Simulation summary

[hybrid DFT (HSE06)] Sc2Co5IrB4 (Cmmm) (remark: doubtful: the cell and its end members may not have kept one structure): enthalpy of mixing ΔH_mix from the P6/mmm end members ScIr3B2 and ScCo3B2 = -1.719 meV per atom
[HSE03] orthorhombic B4 Co3 Ir3 Sc2 (Cmmm, #65) (remark: doubtful: the cell and its end members may not have kept one structure): enthalpy of mixing ΔH_mix from the P6/mmm end members ScIr3B2 and ScCo3B2 = 9.001 meV per atom